Formula	Method	Remark	Result
amorphous (Al2O3)0.399(CaO)0.601	r2SCAN+rVV10	a learned potential made the glass	density ρ 2.93 g/cc
amorphous Fe72B28	r2SCAN	a learned potential made the glass	density ρ 7.183 g/cc; average coordination number 11.98; mean bond distance 2.421 Å; energy of formation ΔE_f -0.014 eV atom⁻¹